DFT results

According to r2SCAN meta-GGA, one added water molecule (whole or as two hydroxyls) in amorphous In-Ga-Zn oxide (In:Ga:Zn = 3:1:2) (charge 0, as two hydroxyls, with O bonded to In at 2.19 Å, In at 2.21 Å, In at 2.27 Å, and O bonded to Zn at 2.03 Å, In at 2.10 Å) (remark: a learned potential made the glass) has a highest harmonic frequency from a partial Hessian of the defect atoms only of 2992 cm-1 and an average Bader charge of those O atoms of -1.30 e.

According to r2SCAN meta-GGA, one F atom replacing one O atom in a-InGaZnO4 cooled at a rate of 270 K ps⁻¹ (charge: +1, species: fluoride, F neighbors: Ga 1.88 Å, Zn 2.20 Å, Zn 2.45 Å) (remark: a learned potential made the glass) has a highest harmonic frequency from a partial Hessian of the defect atoms only of 422 cm-1 and a Bader charge q_Bader of that F of -0.79 e.

According to r2SCAN meta-GGA, F_O in amorphous In-Ga-Zn-O (In:Ga:Zn = 3:1:1) (charge: +1, species: fluoride, F neighbors: Ga 1.90 Å, In 2.18 Å, In 2.53 Å) (remark: a learned potential made the glass) has a highest harmonic frequency from a partial Hessian of the defect atoms only of 423 cm-1 and a Bader charge q_Bader of that F of -0.78 e.

According to r2SCAN meta-GGA, F_O in amorphous In-Ga-Zn-O (In:Ga:Zn = 1:3:6) (charge -1, as a fluoride ion, with two electrons trapped near it, with F bonded to Ga at 2.01 Å, Zn at 2.13 Å, Zn at 2.25 Å) (remark: a learned potential made the glass; in a larger cell the conduction band may take its electrons) has a highest harmonic frequency from a partial Hessian of the defect atoms only of 302 cm-1 and a Bader charge q_Bader of that F of -0.81 e.

At the r2SCAN meta-GGA level, F_O in amorphous In-Ga-Zn-O (In:Ga:Zn = 5:1:3) (charge -1, as a fluoride ion, with two electrons trapped near it, with F bonded to Zn at 1.97 Å, Zn at 1.99 Å) (remark: a learned potential made the glass; in a larger cell the conduction band may take its electrons) shows a highest harmonic frequency from a partial Hessian of the defect atoms only of 408 cm-1 and a Bader charge q_Bader of that F of -0.81 e.

According to r2SCAN meta-GGA, N_O in amorphous In-Ga-Zn-O (In:Ga:Zn = 1:4:1) (charge -1, as a nitride ion, with N bonded to Ga at 1.82 Å, Ga at 1.83 Å, In at 2.12 Å) (remark: a learned potential made the glass) has a highest harmonic frequency from a partial Hessian of the defect atoms only of 852 cm-1 and a Bader charge q_Bader of that N of -1.62 e.

At the r2SCAN meta-GGA level, fluorine interstitial defect in amorphous In-Ga-Zn oxide of metal composition In:Ga:Zn = 2:2:1 (fluoride-type F with three In nearest neighbors (2.12, 2.18, 2.60 Å), defect in the -1 state) (remark: a learned potential made the glass) shows a highest harmonic frequency from a partial Hessian of the defect atoms only of 432 cm-1 and a Bader charge q_Bader of that F of -0.80 e.

At the r2SCAN meta-GGA level, F on O's site in amorphous In-Ga oxide (In:Ga = 3:1) (charge -1, as a fluoride ion, with two electrons trapped near it, with F bonded to In at 2.11 Å, Ga at 2.19 Å, In at 2.39 Å) (remark: a learned potential made the glass; in a larger cell the conduction band may take its electrons) shows a highest harmonic frequency from a partial Hessian of the defect atoms only of 400 cm-1 and a Bader charge q_Bader of that F of -0.81 e.

According to r2SCAN meta-GGA, Cl on O's site in amorphous In-Ga-Zn oxide (In:Ga:Zn = 1:3:2) (charge -1, as a chloride ion, with two electrons trapped near it, with Cl bonded to Ga at 2.27 Å, Zn at 2.62 Å, Zn at 2.65 Å) (remark: a learned potential made the glass) has a highest harmonic frequency from a partial Hessian of the defect atoms only of 279 cm-1 and a Bader charge q_Bader of that Cl of -0.66 e.

According to r2SCAN meta-GGA, oxygen interstitial defect in amorphous In-Ga-Zn oxide of metal composition In:Ga:Zn = 2:1:3 (charge -2, as an oxide ion, with O bonded to In at 2.07 Å, In at 2.08 Å, In at 2.21 Å) (remark: a learned potential made the glass) has a highest harmonic frequency from a partial Hessian of the defect atoms only of 627 cm-1 and a Bader charge q_Bader of that O of -1.29 e.

At the r2SCAN meta-GGA level, a substitutional nitrogen impurity (N_O) in an amorphous oxide of In and Ga in the atomic ratio 1:5 (charge -1, as a nitride ion, with N bonded to Ga at 1.80 Å, Ga at 1.85 Å, Ga at 1.88 Å) (remark: a learned potential made the glass) shows a highest harmonic frequency from a partial Hessian of the defect atoms only of 848 cm-1 and a Bader charge q_Bader of that N of -1.61 e.

According to r2SCAN meta-GGA, interstitial F in amorphous In-Zn oxide (In:Zn = 2:1) (charge -1, as a fluoride ion, with F bonded to In at 2.19 Å, In at 2.22 Å) (remark: a learned potential made the glass) has a highest harmonic frequency from a partial Hessian of the defect atoms only of 357 cm-1 and a Bader charge q_Bader of that F of -0.79 e.

According to r2SCAN meta-GGA, chlorine interstitial defect in amorphous In-Ga-Zn oxide of metal composition In:Ga:Zn = 10:1:1 (charge -1, as a chloride ion, with Cl bonded to In at 2.65 Å, In at 2.69 Å, In at 2.99 Å, In at 3.00 Å) (remark: a learned potential made the glass) has a highest harmonic frequency from a partial Hessian of the defect atoms only of 230 cm-1 and a Bader charge q_Bader of that Cl of -0.70 e.

At the r2SCAN meta-GGA level, F on O's site in amorphous Ga-Zn oxide (Ga:Zn = 5:1) (charge +1, as a fluoride ion, with F bonded to Ga at 1.91 Å, Ga at 2.08 Å) (remark: a learned potential made the glass) shows a highest harmonic frequency from a partial Hessian of the defect atoms only of 456 cm-1 and a Bader charge q_Bader of that F of -0.81 e.

At the r2SCAN meta-GGA level, F interstitial in amorphous Ga2O3 (charge state -1, F⁻ ion bound to Ga (2.03 Å) and Ga (2.08 Å)) (remark: a learned potential made the glass) shows a highest harmonic frequency from a partial Hessian of the defect atoms only of 351 cm-1 and a Bader charge q_Bader of that F of -0.80 e.

At the r2SCAN meta-GGA level, one absorbed water molecule (undissociated or split into a hydroxyl pair) in an amorphous oxide with cation ratio In:Ga:Zn = 1:1:2 (charge 0, as two hydroxyls, with O bonded to Ga at 1.85 Å, Zn at 2.07 Å, and O bonded to Zn at 2.03 Å, In at 2.19 Å, Zn at 2.44 Å) (remark: a learned potential made the glass) shows a highest harmonic frequency from a partial Hessian of the defect atoms only of 3674 cm-1 and an average Bader charge of those O atoms of -1.28 e.

At the r2SCAN meta-GGA level, Cl_O in amorphous In-Ga-Zn-O (In:Ga:Zn = 2:1:1) (charge -1, as a chloride ion, with two electrons trapped near it, with Cl bonded to In at 2.49 Å, In at 2.56 Å, Zn at 2.79 Å, In at 2.84 Å) (remark: a learned potential made the glass; in a larger cell the conduction band may take its electrons) shows a highest harmonic frequency from a partial Hessian of the defect atoms only of 266 cm-1 and a Bader charge q_Bader of that Cl of -0.63 e.

At the r2SCAN meta-GGA level, interstitial F in amorphous In-Ga-Zn oxide (In:Ga:Zn = 3:2:1) (charge -1, as a fluoride ion, with F bonded to Ga at 2.04 Å, In at 2.21 Å) (remark: a learned potential made the glass) shows a highest harmonic frequency from a partial Hessian of the defect atoms only of 355 cm-1 and a Bader charge q_Bader of that F of -0.80 e.

At the r2SCAN meta-GGA level, F_i defect in amorphous Ga-Zn oxide, cation ratio Ga:Zn = 1:1 (fluoride-type F with three Zn nearest neighbors (1.97, 2.08, 2.25 Å), defect in the -1 state) (remark: a learned potential made the glass) shows a highest harmonic frequency from a partial Hessian of the defect atoms only of 437 cm-1 and a Bader charge q_Bader of that F of -0.80 e.

According to r2SCAN meta-GGA, one absorbed water molecule (undissociated or split into a hydroxyl pair) in an amorphous oxide with cation ratio In:Ga:Zn = 5:1:6 (charge 0, as two hydroxyls, with O bonded to Zn at 2.01 Å, Zn at 2.18 Å, In at 2.21 Å, and O bonded to Ga at 2.04 Å, In at 2.35 Å, Zn at 2.38 Å) (remark: a learned potential made the glass) has a highest harmonic frequency from a partial Hessian of the defect atoms only of 3683 cm-1 and an average Bader charge of those O atoms of -1.27 e.

At the r2SCAN meta-GGA level, Cl on O's site in amorphous In-Ga oxide (In:Ga = 1:1) (charge -1, as a chloride ion, with two electrons trapped near it, with Cl bonded to In at 2.72 Å, In at 2.94 Å, In at 3.00 Å) (remark: a learned potential made the glass; the ion has left its site, so it's more like an interstitial near a neutral vacancy) shows a highest harmonic frequency from a partial Hessian of the defect atoms only of 232 cm-1 and a Bader charge q_Bader of that Cl of -0.71 e.

At the r2SCAN meta-GGA level, a substitutional fluorine impurity (F_O) in an amorphous oxide of In and Ga in the atomic ratio 1:2 (charge -1, as a fluoride ion, with two electrons trapped near it, with F bonded to Ga at 1.86 Å, Ga at 2.14 Å) (remark: a learned potential made the glass) shows a highest harmonic frequency from a partial Hessian of the defect atoms only of 440 cm-1 and a Bader charge q_Bader of that F of -0.79 e.

At the r2SCAN meta-GGA level, one added water molecule (whole or as two hydroxyls) in amorphous In-Zn oxide (In:Zn = 5:1) (charge 0, as two hydroxyls, with O bonded to Zn at 2.01 Å, Zn at 2.06 Å, In at 2.16 Å, and O bonded to In at 2.25 Å, In at 2.27 Å, In at 2.28 Å) (remark: a learned potential made the glass) shows a highest harmonic frequency from a partial Hessian of the defect atoms only of 3461 cm-1 and an average Bader charge of those O atoms of -1.31 e.

At the r2SCAN meta-GGA level, one added water molecule (whole or as two hydroxyls) in amorphous Ga-Zn oxide (Ga:Zn = 2:1) (charge 0, as two hydroxyls, with O bonded to Zn at 1.98 Å, Zn at 2.31 Å, and O bonded to Ga at 1.91 Å, Zn at 1.98 Å) (remark: a learned potential made the glass) shows a highest harmonic frequency from a partial Hessian of the defect atoms only of 3512 cm-1 and an average Bader charge of those O atoms of -1.30 e.